Simulation summary

| formula | functional | remark | nearest Se neighbor distance at the minimum-energy binding site [Å] | had at the global-minimum site (zero at the clean surface's outermost atom) [Å] | QTAIM (Bader) charge at the minimum-energy site [e] | adatom local spin magnetic moment, magnitude, by Hirshfeld analysis at the energetically most favorable site [μ_B] |
|---|---|---|---|---|---|---|
| a single Co adatom on monolayer WSe2 under 3% of biaxial tension | r2SCAN+rVV10 | the adatom is metastable, as it's lower once it enters or rearranges the surface | 2.23 | 0.93 | 0.35 | 1.23 |